DFT results

According to PET-MAD-S 1.6+D3(BJ) (machine-learned potential), Ba4Se3Te (space group I4/mmm, #139) (+0.5% uniaxial deformation along [110]) has an E_strained − E_unstrained of 0.179 meV/atom and a tension-positive uniaxial stress of 0.273 GPa.
According to SevenNet-l3i5 (machine-learned potential), Mn6N (space group P-31m, #162) (+1.6% (0001) biaxial strain) has an E_strained − E_unstrained of 4.029 meV/atom and a mean biaxial stress (tension positive) of 4.204 GPa.
According to r²SCAN+SOC, Ta3Nb3As3Sb2P (space group C2, #5) (ε_biax = -2.25% in the (001) plane, all other strains zero) has an E_strained − E_unstrained of 25.42 meV/atom and a mean biaxial stress (tension positive) of -10.40 GPa.
At the PET-OMat-S (machine-learned potential) level, GeSi2 (space group I41/amd) (+2.4% biaxial strain in the (001) plane, other dimensions held) shows an E_strained − E_unstrained of 13.26 meV/atom and a mean biaxial stress (tension positive) of 3.995 GPa.
According to PET-MAD-S 1.6 (machine-learned potential), CsRbK4Te2H2 (space group I4/mmm) (-4.5% uniaxial strain along [110]) has an E_strained − E_unstrained of 6.133 meV/atom and a tension-positive uniaxial stress of -1.532 GPa.
According to PBEsol+U, rhombohedral BaTiO3 (+0.8% (0001) biaxial strain) (remark: doubtful) has an E_strained − E_unstrained of 1.573 meV/atom and a mean biaxial stress (tension positive) of 2.932 GPa.
According to PBEsol, Li2CaMgBr4Cl2 (space group P1, #1) (+2% uniaxial deformation along [010]) has an E_strained − E_unstrained of 1.005 meV/atom and a tension-positive uniaxial stress of 0.672 GPa.
At the PBEsol level, 3R-CuGaO2 (ε_biax = +1% in the (10-10) plane, all other strains zero) shows an E_strained − E_unstrained of 3.161 meV/atom and a mean biaxial stress (tension positive) of 4.531 GPa.
According to PET-OMat-S (machine-learned potential), Zn2SiO4 phase III (-1% (010) biaxial strain) has an E_strained − E_unstrained of 1.100 meV/atom and a mean biaxial stress (tension positive) of -1.309 GPa.
According to PBEsol, InGaN2 (space group I-42d) (+1% biaxial strain in the (001) plane) has an E_strained − E_unstrained of 1.444 meV/atom and a mean biaxial stress (tension positive) of 1.763 GPa.
At the PET-MAD-S 1.6 (machine-learned potential) level, AgSn2Te3 (space group Immm, #71) (+2% uniaxial deformation along [010]) shows an E_strained − E_unstrained of 2.777 meV/atom and a tension-positive uniaxial stress of 1.415 GPa.
According to r²SCAN+rVV10, cubic BP (under uniaxial strain of -2.4% in the [001] direction, other dimensions fixed) has an E_strained − E_unstrained of 7.941 meV/atom and a tension-positive uniaxial stress of -8.991 GPa.
According to rVV10, LuSbI6 (space group C2, #5) (+1% (001) biaxial strain) has an E_strained − E_unstrained of 0.825 meV/atom and a mean biaxial stress (tension positive) of 0.311 GPa.
According to PBEsol, Ca2SSe (space group R-3m) (+0.75% biaxial strain in the (0001) plane) has an E_strained − E_unstrained of 0.785 meV/atom and a mean biaxial stress (tension positive) of 0.775 GPa.
According to MACE-MPA-0 (machine-learned potential), Ba2LaTaO6 (space group R-3, #148) (-1.2% (10-10) biaxial strain) has an E_strained − E_unstrained of 1.990 meV/atom and a mean biaxial stress (tension positive) of -1.948 GPa.
At the r²SCAN level, IrN2 (space group P21/c, #14) (+1.2% uniaxial deformation along [010]) shows an E_strained − E_unstrained of 3.291 meV/atom and a tension-positive uniaxial stress of 9.467 GPa.